## As vacancy with extra F near the Ga-terminated GaAs(001)/Al₂O₃ interface, 1.7 Å into the GaAs from interface 1, its upper cation-terminated (001) face against Al₂O₃
TASK results
remark: one site in one model; one charge is only metastable; includes a wider rearrangement of the stack; its depth differs with its charge; the same calculation in HSE06 missed its lab check
transition level above valence band of GaAs (+1/0): -0.26 eV

## H interstitial in the interfacial region of HfO₂ on Ga-terminated (001) GaAs, 2.5 Å into the GaAs from interface 2, the lower cation-terminated (001) face of GaAs against HfO2, bonded to 1 As at charge +1, bonded to 1 Ga at charge -1
HSE06 hybrid DFT results
remark: one site in one model; a metastable level; this method missed its lab check
transition level above valence band of GaAs (+1/0): 1.20 eV
transition level below conduction band of GaAs (+1/0): 0.05 eV
transition level above valence band of amorphous HfO2 (+1/0): 3.41 eV
transition level below conduction band of amorphous HfO2 (+1/0): 2.15 eV
transition level above valence band of GaAs (0/-1): 0.25 eV
transition level below conduction band of GaAs (0/-1): 1.00 eV